First-principles data

single Rh adatom at a close-packed step on vicinal Nb(110); transition-state theory on r2SCAN+rVV10 with PBEsol's prefactor (remark: this method missed its lab check on barriers; the program warned about an electronic state; the slab's magnetism may be an artefact; the prefactor is assumed, and may be tenfold off); rate per path of descending the step by exchange (25 °C): 2400 s⁻¹; rate per path of descending the step by exchange (100 °C): 140000 s⁻¹; rate per path of descending the step by exchange (250 °C): 1.5e+07 s⁻¹; rate per path of descending the step by exchange (400 °C): 1.9e+08 s⁻¹
monolayer of In2SeTe2 adopting the α-In2Se3 structure, layer sequence Te–In–Se–In–Te from top to bottom, in a form that is polar, but stacked as AbBaC, on the polar form's lattice; GGA-PBEsol (remark: not checked against measurements; the gap closes away from the polar form, so it's sensitive to the k-mesh); energy relative to the polar form: 16.84 meV per 5-atom cell
RhH(PF3)4 on H/Rh(111) at an H precoverage of 7.6 atoms/nm², lateral cell area: 1.57 nm²; optB88-vdW//rev-vdW-DF2 (remark: the same calculation in rev-vdW-DF2 missed its lab check on clean surfaces; it binds differently on the clean surface); change in adsorption energy from the clean surface (positive if weaker): -0.23 eV
orthorhombic molybdenum hemicarbide in Pbcn, no. 60, N at a vacancy trap on the C sublattice; r2SCAN+rVV10 on rescaled r2SCAN geometries (remark: not checked against measurements; the lowest interstitial has a host atom off its site, which may take a high barrier to reach; in the undisturbed crystal it would dissolve less, bind to vacancies more strongly and perhaps move faster); log10 of the vacancies per host atom needed to trap half of the N (100 °C): -27.9; log10 of the vacancies per host atom needed to trap half of the N (400 °C): -15.5; log10 of the vacancies per host atom needed to trap half of the N (800 °C): -9.7
amorphous oxide of In and Ga in the atomic ratio 1:5, O atom (bonded to 2 Ga; to 3 Ga without the defect; 2.46 Å from the defect) at an O vacancy holding one H (charge -1; as H on metal; the missing O was bonded to 3 Ga; nearest metals Ga at 1.7 Å, Ga at 1.8 Å, Ga at 2.2 Å, In at 3.2 Å and Ga at 3.4 Å); r²SCAN (remark: such values missed their lab check; a learned potential made the glass; metals trap two of the electrons, and in HSE06 such forms are almost never as stable as charge +1); quadrupole coupling C_Q of ¹⁷O: -4.92 MHz; field-gradient asymmetry η: 0.63
tetragonal zirconium orthosilicate in I4_1/amd, no. 141, Ru_i; r2SCAN with HSE06 band edges (remark: a lower state may be missing; less sure for a partly filled d or f shell; an unsure finite-size correction; a charge may not be stable; the host's gap may be too narrow); transition level above valence band (+4/+3): 0.58 eV; transition level below conduction band (+4/+3): 5.86 eV
P-4m2 InAlP2 doped with 6.8×10^20 cm^-3 S on P sites (3.12% substitution), ordered alloy, neutral dopants in a periodic supercell, undoped r2SCAN lattice parameters, without SOC; LAK on r2SCAN geometries (remark: the same calculation in HSE06 missed its lab check); computed change in the band gap (undoped host with as many electrons in jellium): 0.001 eV
FSG (SiOF) with 7 at.% F (modeled as Si36F8O68), reaction Si-O + H2S → Si-SH + H-O of one molecule with one Si-O bond, host alone without the guest molecule, one representative 1.62 Å bond in a 142° Si–O–Si linkage, with 4 O ligands on the Si to be attacked and 2 Si on the leaving O; r2SCAN+rVV10 (remark: the glass is a bond-switching model); Bader charge of the attacked Si: 3.28 e; Bader charge of the leaving O: -1.63 e
SiO2/GaN(1-100), Ga atom (bonded to 3 N at 1.85 to 1.89 Å; 4.6 Å from the defect's centre; 1.2 Å into the GaN from the interface) at an N vacancy with added 2 H (charge +3; 0.3 Å into the amorphous SiO2 from the interface) in a stack; HSE06 ΔSCF (remark: atoms' shifts narrowly missed their lab check; one small model of the interface; atoms move off their sites; the passivant doesn't stay bonded at the defect; a lower structure may be missing); core-level Ga 2p binding-energy shift (relative to the same atom without the defect): 2.19 eV
ferroelectric orthorhombic hafnium dioxide, nearest-neighbor N_O–Al_Hf pair, charge +3, spin 1/2, on the O site with 3 Hf at a mean 2.10 Å, about C1 symmetry, nucleus: N with 2 O at 1.32 to 1.35 Å and 1 Al at 1.95 Å, part of the defect and with the most spin; PBEsol on HSE06 geometries (remark: the electron may be partly the host's own); isotropic ¹⁴N hyperfine coupling a: 27.2 MHz; axial ¹⁴N hyperfine coupling b (A∥ = a + 2b): 30.9 MHz; quadrupole coupling eQVzz/h of ¹⁴N: 4.75 MHz; net spin on the atom (in its Voronoi cell): 0.522 electrons
solid Al(hmds)2(C7H13N)H (C7H13N has SMILES C1CN2CCC1CC2), hypothetical molecular crystal isostructural with its gallium counterpart, space group P-1, 2 formula units per primitive cell; rev-vdW-DF2 (remark: this method missed its lab check on differences between like compounds; this functional's sublimation energies depend on the pseudopotentials); static sublimation energy (no vibrations): 149.1 kJ/mol; sublimation enthalpy at 298 K: 146.5 kJ/mol; energy to separate the crystal into unrelaxed molecules: 155.1 kJ/mol; energy change of a free molecule on relaxing from its shape in the crystal: -6.1 kJ/mol
m-Hf0.5Zr0.5O2 (space group P21/c) with substitutional La at 6.25% and Y at 6.25% of cation sites plus charge-compensating vacancies at 3.12% of O sites, zero external stress, random alloy modelled by one Hf14Zr14La2Y2O62 SQS; r²SCAN (remark: not checked against measurements); mean optical permittivity: 4.61
pristine InAs(110), etch step *AsH + HF(g) → F (on 1 In) + *AsH-H (HF splitting its H-F bond; once the site has reacted with 1 HF), 1.57 nm² slab model; r2SCAN+rVV10 (remark: not checked against measurements; the product is barely a minimum); reaction energy (from the separated reactants to the product): -0.06 eV
hexagonal lanthanum(III) oxide, nearest-neighbor O_i–Si_La pair, charge 0, spin 1/2, about C1 symmetry, nucleus: Si with 4 O at 1.65 to 1.66 Å, part of the defect, 3.07 Å from the atom with the most spin; HSE (remark: this charge is never the stable one; the isotropic part lacks core polarization); isotropic ²⁹Si hyperfine coupling a: 16.6 MHz; axial ²⁹Si hyperfine coupling b (A∥ = a + 2b): -0.57 MHz
additional Ar atom in a-Ti37Al27C36, in one cell, at the most stable site, with nearby atoms Al 2.72, Ti 2.78, Ti 2.90, C 2.94, Al 3.07, C 3.08, C 3.08, Ti 3.22, Ti 3.55 Å away, without zero-point energy; r²SCAN (remark: not checked against measurements; a site's energy may be too low, if the glass itself settled; a most stable site has a host atom moved to another place, and a lower one may have been missed; a learned potential made the glass); solution energy at the most stable site (per atom, from Ar gas): 3.74 eV
hydrogen interstitial defect in a-In-Sb-O, In/Sb = 5/1, E_F = E_CBM, μ = ½E(H2); r²SCAN (remark: a learned potential made the glass; not checked against measurements); standard deviation over sites of the formation energy (charge +1): 0.25 eV; standard deviation over sites of the formation energy (charge -1, counting only the hydride at -1): 0.19 eV
cubic aluminium in Fm-3m, no. 225, nickel atoms randomly occupying aluminum lattice sites, 12.0 defects per 100 lattice sites; GGA-PBEsol; shortest distance from Ni to the nearest Ni: 2.78 Å; shortest distance from Ni to the nearest Al: 2.44 Å; shortest distance from Al to the nearest Al: 2.57 Å
reaction Ir(MeCp)(cod)* → Ir(cyclo[CCH2CH2CHCHCH2CH2CH])(MeCp)* + H* on Ir(211) precovered with 7.7 O per nm², 1.82 nm² cell, cod: 1,5-cyclooctadiene; rev-vdW-DF2; C-H distance in the transition state (breaking bond): 1.57 Å; magnitude of the transition state's imaginary frequency (rigid slab): 580 cm-1; net Bader charge on the adsorbate in the transition state: 0.25 e; zero-point correction to the forward barrier: -0.12 eV
a single N adatom on monolayer WS2; r2SCAN+rVV10 (remark: not checked against measurements; one such structure, met by chance); adsorption energy from the free atom, once it has entered or rearranged the surface: -2.681 eV
isolated Y atom dissolved in a-SiOₓ of composition x = 1.5, Fermi level in the centre of the gap; r2SCAN+rVV10 on r2SCAN geometries (remark: not checked against measurements; the glass is a bond-switching model); most stable charge state: 1 e
the reaction SiH2Cl2* → SiHCl2* + H* on Ni/Si-terminated NiSi(111) precovered with 8.6 CO per nm², 1.16 nm² cell; harmonic transition-state theory on optB88-vdW//rev-vdW-DF2 (remark: the same calculation in rev-vdW-DF2 missed its lab check on clean surfaces' barriers; the layer rearranges into a higher form than its reference, and a lower one may exist; the surface itself rearranges; the barrier may be too high, as the path starts above the reactants' lowest state); log10 of the backward rate constant in s⁻¹ (300 °C, per site at unit coverages): -0.6
aluminium nitride, Sb_N, charge +2, spin 1, about Cs symmetry, nucleus: Al with 4 N at 1.84 to 1.95 Å and 1 Al at 2.58 Å, 4.68 Å from the atom with the most spin, mean of 2 alike; r2SCAN on HSE06 geometries (remark: the sign means little, as η is near 1); quadrupole coupling eQVzz/h of ²⁷Al: -8.46 MHz
underdense amorphous InGaZnO4 of density 5.53 g/cm³, O atom (bonded to 1 In, 1 Ga and 2 Zn; 2.70 Å from the defect) at an O vacancy holding one H (charge -1; as H on metal; the missing O was bonded to 3 In and 1 Zn; nearest metals Zn at 2.1 Å, In at 2.3 Å, In at 2.5 Å, In at 2.5 Å and In at 2.8 Å); HSE06 on r2SCAN geometries (remark: such values missed their lab check; a learned potential made the glass; it may ionize in a larger cell; metals trap two of the electrons, and in HSE06 such forms are almost never as stable as charge +1); quadrupole coupling C_Q of ¹⁷O: 2.35 MHz
Si0.5Ge0.5(100)-(2×1) with one Cl per dimer atom, etch step (*Ge)(*GeCl)(*Si)SiCl + H(g) → Si-H-Ge, with the radical bridging the two atoms whose bond has parted (H• breaking the Si-Ge back bond, from the Si side), A = 1.22 nm² per surface cell; r2SCAN+rVV10 (remark: a structure isn't fully relaxed; its electronic state is in doubt; one random arrangement of the alloy); length of the new Si-H bond in the product: 1.62 Å